DFT results

Within BEEF-vdW, CdAl4P4S [R3m] is found to have an electron effective mass m* of 0.38 m_0.
Within r²SCAN, CsRb2KI4 [Cmmm] is found to have an electron effective mass m* of 0.35 m_0.
MgCdPbSiPAs3 [P1] was studied in TASK (remark: doubtful), where its electron effective mass m* equals 0.16 m_0.
CsAg2ScP2O8 [P-3m1] was studied in r2SCAN+D3(BJ)-ATM, where its electron effective mass m* equals 0.47 m_0.
K3RbBeP2 [R3m] was studied in r²SCAN, where its electron effective mass m* equals 0.33 m_0.
Within GGA-PBEsol, rhombohedral AuSiAs [No. 160] is found to have an electron effective mass m* of 0.15 m_0.
Within r²SCAN, rhombohedral SnPb4Se2Te3 [No. 160] (remark: doubtful) is found to have an electron effective mass m* of 0.15 m_0.
Within GGA-PBEsol, Na2Ta2SeS3 [P3m1] is found to have an electron effective mass m* of 0.48 m_0.